{"formula": "VRh3", "sg": "Pm-3m", "xc": "HISS", "density of states within about 0.2 eV of the Fermi level [states/eV per atom]": 0.357, "mean Fermi velocity [10⁵ m/s]": 6.829}
{"formula": "tetragonal MgZn4Se2Te3", "sg": "No. 119", "case": "under uniaxial strain of +1.2% in the [001] direction", "xc": "HSE06", "volume [Å³ per atom]": 27.4}
{"formula": "Ir2PdLi3", "sg": "Cmmm", "xc": "r2SCAN", "lowest optical phonon at the zone centre (negative if imaginary) [cm⁻¹]": 14.15}
{"formula": "monoclinic PtSnSeS2", "sg": "No. 12", "case": "(010) biaxial strain, ε = -2.25%", "xc": "HISS", "calculated smallest direct gap [eV]": 2.368}
{"formula": "tetragonal HfPt4", "sg": "No. 87", "xc": "HSE06", "volume [Å³ per atom]": 16.1}
{"formula": "rhombohedral CsReCl6", "sg": "No. 148", "xc": "PBEsol", "density of states within about 0.2 eV of the Fermi level [states/eV per atom]": 0.602, "spin polarisation near the Fermi level [%]": 99.98, "shear modulus (Hill average) [GPa]": 4.72, "Young's modulus (Hill average) [GPa]": 12.33, "elastic constant C11 [GPa]": 17.21, "elastic constant C12 [GPa]": 7.66}
{"formula": "cubic Cs3SeO4F", "sg": "No. 215", "xc": "PBEsol", "Poisson's ratio (Hill average)": 0.311, "longitudinal speed of sound in a polycrystal [km/s]": 3.048, "transverse speed of sound in a polycrystal [km/s]": 1.595, "elastic Debye temperature [K]": 183.7}
{"formula": "trigonal SrHfNb2O8", "sg": "No. 164", "xc": "TM", "volume [Å³ per atom]": 16.8}